Computed values

Calculations on ordered Sn0.5Ge0.5O2 (space group #65) with r2SCAN yield an elastic stiffness C44 of 84.4 GPa, an elastic stiffness C55 of 163 GPa and an elastic stiffness C66 of 54.3 GPa.
With r2SCAN, we obtain for Zn11AuZr (space group #12) an elastic stiffness C44 of 80.0 GPa, an elastic stiffness C55 of 67.2 GPa, an elastic stiffness C66 of 64.0 GPa, an elastic stiffness C15 of 2.2 GPa, an elastic stiffness C25 of 1.2 GPa and an elastic stiffness C35 of 3.1 GPa.
With r2SCAN, we obtain for PdNi2V (space group #139) an elastic stiffness C11 of 279 GPa, an elastic stiffness C12 of 197 GPa, an elastic stiffness C13 of 170 GPa, an elastic stiffness C33 of 297 GPa, an elastic stiffness C44 of 129 GPa and an elastic stiffness C66 of 124 GPa.
Calculations on W2AmNaO8 (space group #82) with r2SCAN yield an elastic stiffness C11 of 141 GPa, an elastic stiffness C12 of 62.4 GPa, an elastic stiffness C13 of 44.1 GPa, an elastic stiffness C33 of 123 GPa, an elastic stiffness C44 of 27.0 GPa and an elastic stiffness C66 of 42.0 GPa.
With r2SCAN, we obtain for Zr2Sc3 (space group #15) an elastic stiffness C46 of 1.6 GPa.
Calculations on Mn2La2Ge2C (space group #12) with r2SCAN yield an elastic stiffness C44 of 74.5 GPa, an elastic stiffness C55 of 52.6 GPa, an elastic stiffness C66 of 56.2 GPa, an elastic stiffness C15 of 8.7 GPa, an elastic stiffness C25 of -0.2 GPa and an elastic stiffness C35 of -23.5 GPa.
Calculations on CdNi2Nd2 (space group #127) with r2SCAN yield an elastic stiffness C11 of 96.1 GPa, an elastic stiffness C12 of 61.8 GPa, an elastic stiffness C13 of 59.7 GPa, an elastic stiffness C33 of 100 GPa, an elastic stiffness C44 of 37.2 GPa and an elastic stiffness C66 of 37.7 GPa.
With r2SCAN, we obtain for Fe2TeS3 (space group Pm) an elastic stiffness C11 of 112 GPa, an elastic stiffness C12 of 36.3 GPa, an elastic stiffness C13 of 41.6 GPa, an elastic stiffness C22 of 101 GPa, an elastic stiffness C23 of 31.9 GPa and an elastic stiffness C33 of 122 GPa.
With r²SCAN+U, we obtain for Mn3NiZn2O8 (space group #12) an elastic stiffness C44 of 67.7 GPa, an elastic stiffness C55 of 56.3 GPa, an elastic stiffness C66 of 73.9 GPa, an elastic stiffness C15 of -15.8 GPa, an elastic stiffness C25 of 26.2 GPa and an elastic stiffness C35 of 3.0 GPa.
With r2SCAN, we obtain for Au3PtCa4 (space group #25) an elastic stiffness C44 of 29.4 GPa, an elastic stiffness C55 of 20.1 GPa and an elastic stiffness C66 of 30.9 GPa.
Calculations on Ag4Sn (space group I4/m) with r2SCAN yield an elastic stiffness C11 of 117 GPa, an elastic stiffness C12 of 78.9 GPa, an elastic stiffness C13 of 81.7 GPa, an elastic stiffness C33 of 112 GPa, an elastic stiffness C44 of 34.7 GPa and an elastic stiffness C66 of 29.5 GPa.
Calculations on Ga7Sr8 (space group #198) with r2SCAN yield an elastic stiffness C11 of 60.5 GPa, an elastic stiffness C12 of 16.6 GPa and an elastic stiffness C44 of 21.1 GPa.
With r²SCAN+rVV10, we obtain for AuY6Te3Se2 (space group #12) an elastic stiffness C44 of 54.6 GPa, an elastic stiffness C55 of 54.3 GPa, an elastic stiffness C66 of 40.6 GPa, an elastic stiffness C15 of -20.4 GPa, an elastic stiffness C25 of 19.9 GPa and an elastic stiffness C35 of -1.3 GPa.
Calculations on WNb2Sc3C6 (space group #12) with r2SCAN yield an elastic stiffness C44 of 190 GPa, an elastic stiffness C55 of 189 GPa, an elastic stiffness C66 of 193 GPa, an elastic stiffness C15 of -17.9 GPa, an elastic stiffness C25 of 18.1 GPa and an elastic stiffness C35 of 0.0 GPa.
Calculations on CaMo2O11Se2 (space group #2) with r²SCAN+rVV10 yield an elastic stiffness C24 of 7.0 GPa, an elastic stiffness C25 of 3.0 GPa, an elastic stiffness C26 of 4.0 GPa, an elastic stiffness C34 of 23.0 GPa, an elastic stiffness C35 of -5.4 GPa and an elastic stiffness C36 of 0.1 GPa.
With r2SCAN, we obtain for Au8Sr3 (space group #71) an elastic stiffness C11 of 56.5 GPa, an elastic stiffness C12 of 47.7 GPa, an elastic stiffness C13 of 49.7 GPa, an elastic stiffness C22 of 104 GPa, an elastic stiffness C23 of 91.3 GPa and an elastic stiffness C33 of 124 GPa.
With r2SCAN, we obtain for boralsilite (Al16Si2B6O37) an elastic stiffness C11 of 238 GPa, an elastic stiffness C12 of 91.7 GPa, an elastic stiffness C13 of 111 GPa, an elastic stiffness C22 of 392 GPa, an elastic stiffness C23 of 127 GPa and an elastic stiffness C33 of 265 GPa.
With r²SCAN+U, we obtain for V8Sr16O31 (space group #1) an elastic stiffness C44 of 81.0 GPa, an elastic stiffness C55 of 68.9 GPa, an elastic stiffness C66 of 70.5 GPa, an elastic stiffness C14 of -1.4 GPa, an elastic stiffness C15 of 3.6 GPa and an elastic stiffness C16 of 3.2 GPa.
With r²SCAN+rVV10, we obtain for InSeF (space group #12) an elastic stiffness C11 of 32.6 GPa, an elastic stiffness C12 of 12.0 GPa, an elastic stiffness C13 of 26.0 GPa, an elastic stiffness C22 of 100 GPa, an elastic stiffness C23 of 33.7 GPa and an elastic stiffness C33 of 87.7 GPa.
With r²SCAN+U, we obtain for BaCrB2O6 (space group #2) an elastic stiffness C44 of 22.8 GPa, an elastic stiffness C55 of 29.5 GPa, an elastic stiffness C66 of 101 GPa, an elastic stiffness C14 of -16.3 GPa, an elastic stiffness C15 of 15.3 GPa and an elastic stiffness C16 of 6.9 GPa.
With r2SCAN, we obtain for FeZr6P2 (space group #189) an elastic stiffness C11 of 217 GPa, an elastic stiffness C12 of 94.9 GPa, an elastic stiffness C13 of 87.3 GPa, an elastic stiffness C33 of 164 GPa and an elastic stiffness C44 of 80.0 GPa.
Calculations on AgZnGaF6 (space group P-31c) with r2SCAN yield an elastic stiffness C11 of 117 GPa, an elastic stiffness C12 of 72.8 GPa, an elastic stiffness C13 of 41.6 GPa, an elastic stiffness C33 of 49.6 GPa, an elastic stiffness C44 of 14.7 GPa and an elastic stiffness C15 of 6.6 GPa.
Calculations on Zr3O3N2 (space group #8) with r2SCAN yield an elastic stiffness C44 of 97.0 GPa, an elastic stiffness C55 of 80.5 GPa, an elastic stiffness C66 of 33.1 GPa, an elastic stiffness C15 of 4.3 GPa, an elastic stiffness C25 of -0.4 GPa and an elastic stiffness C35 of -5.9 GPa.
Calculations on C10H15ClN4O2S (space group #2) with r²SCAN+rVV10 yield an elastic stiffness C44 of 3.9 GPa, an elastic stiffness C55 of 4.0 GPa, an elastic stiffness C66 of 4.2 GPa, an elastic stiffness C14 of 0.6 GPa, an elastic stiffness C15 of -0.5 GPa and an elastic stiffness C16 of 0.5 GPa.
Calculations on Ga4PtRhY2 (space group #38) with r2SCAN yield an elastic stiffness C44 of 35.3 GPa, an elastic stiffness C55 of 58.9 GPa and an elastic stiffness C66 of 81.3 GPa.
Calculations on Al2EuGe (space group #62) with r2SCAN yield an elastic stiffness C11 of 112 GPa, an elastic stiffness C12 of 38.4 GPa, an elastic stiffness C13 of 20.9 GPa, an elastic stiffness C22 of 106 GPa, an elastic stiffness C23 of 26.0 GPa and an elastic stiffness C33 of 153 GPa.
With r2SCAN, we obtain for K3NS2O6·H2O (space group #2) an elastic stiffness C24 of -2.2 GPa, an elastic stiffness C25 of -1.8 GPa, an elastic stiffness C26 of 0.7 GPa, an elastic stiffness C34 of 3.3 GPa, an elastic stiffness C35 of -6.6 GPa and an elastic stiffness C36 of 3.2 GPa.
Calculations on Pd4Hf3Sb4 (space group #121) with r2SCAN yield an elastic stiffness C11 of 162 GPa, an elastic stiffness C12 of 92.6 GPa, an elastic stiffness C13 of 90.8 GPa, an elastic stiffness C33 of 163 GPa, an elastic stiffness C44 of 53.2 GPa and an elastic stiffness C66 of 60.0 GPa.
Calculations on MgNiAl4 (space group Pmma) with r2SCAN yield an elastic stiffness C11 of 180 GPa, an elastic stiffness C12 of 56.4 GPa, an elastic stiffness C13 of 46.8 GPa, an elastic stiffness C22 of 158 GPa, an elastic stiffness C23 of 63.9 GPa and an elastic stiffness C33 of 163 GPa.
With r²SCAN+U, we obtain for VZnO3 (space group #2) an elastic stiffness C44 of 45.9 GPa, an elastic stiffness C55 of 29.9 GPa, an elastic stiffness C66 of 103 GPa, an elastic stiffness C14 of -8.4 GPa, an elastic stiffness C15 of -54.5 GPa and an elastic stiffness C16 of 1.4 GPa.
Calculations on Sn2Mg2Y (space group #123) with r2SCAN yield an elastic stiffness C11 of 95.6 GPa, an elastic stiffness C12 of 29.3 GPa, an elastic stiffness C13 of 38.3 GPa, an elastic stiffness C33 of 104 GPa, an elastic stiffness C44 of 7.1 GPa and an elastic stiffness C66 of 30.5 GPa.
Calculations on RuInCu2O6 (space group #2) with r2SCAN yield an elastic stiffness C45 of -7.9 GPa, an elastic stiffness C46 of -15.3 GPa and an elastic stiffness C56 of -0.4 GPa.